Computed values

r2SCAN+rVV10 gives Ag₃Br₆I₂Pt (C2/m) a NN Pt–Br separation of 2.49 angstrom, a NN Ag–I separation of 2.77 angstrom and a NN Ag–Br separation of 2.84 angstrom.

DFT (r2SCAN) gives Mg₂NiRhSb₂ (Ibam) a NN Ni–Sb separation of 2.61 angstrom, a NN Rh–Sb separation of 2.71 angstrom and a NN Mg–Rh separation of 2.73 angstrom.

DFT (r2SCAN) predicts that Sc4Pt3Ga (R-3m) has a NN Sc–Pt separation of 2.77 angstrom and a NN Sc–Ga separation of 2.88 angstrom.

r2SCAN+rVV10 gives Y6Si2PTe3 (C2/m) a NN Y–Si separation of 2.83 angstrom, a NN Y–P separation of 2.85 angstrom and a NN Y–Te separation of 3.12 angstrom.

DFT (r2SCAN) gives Mg2IrPd (P4/mmm) a NN Mg–Ir separation of 2.70 angstrom and a NN Mg–Pd separation of 2.70 angstrom.

DFT (r2SCAN) predicts that AgCo₄Se₈Zn (F4̄3m) has a NN Co–Se separation of 2.36 angstrom, a NN Zn–Se separation of 2.45 angstrom and a NN Ag–Se separation of 2.52 angstrom.

DFT (r2SCAN) predicts that In₃Mg₂Y (Cmmm) has a NN Mg–In separation of 3.12 angstrom and a NN Y–In separation of 3.19 angstrom.

DFT (r2SCAN) gives CuFe₂PdPt₄ (P4mm) a NN Pt–Cu separation of 2.63 angstrom, a NN Fe–Pt separation of 2.64 angstrom and a NN Pd–Pd separation of 2.74 angstrom.

r2SCAN+U gives Ba₃CoO₉Tc₂ (C2/m) a NN Tc–O separation of 1.89 angstrom, a NN Co–O separation of 2.09 angstrom and a NN Ba–O separation of 2.83 angstrom.

DFT (r2SCAN) predicts that Ag₃Ga₈Mg₃ (Immm) has a NN Ga–Ga separation of 2.48 angstrom, a NN Ag–Ga separation of 2.68 angstrom, a NN Ag–Ag separation of 2.82 angstrom, a NN Mg–Ag separation of 3.02 angstrom and a NN Mg–Ga separation of 3.03 angstrom.

r2SCAN+rVV10 gives Br₆HgNpTl (P312) a NN Hg–Br separation of 2.84 angstrom, a NN Np–Br separation of 2.89 angstrom and a NN Tl–Br separation of 3.18 angstrom.

DFT (r2SCAN) predicts that BaMgGa2 (Pnma) has a NN Ga–Ga separation of 2.53 angstrom, a NN Mg–Ga separation of 2.84 angstrom and a NN Ba–Ga separation of 3.50 angstrom.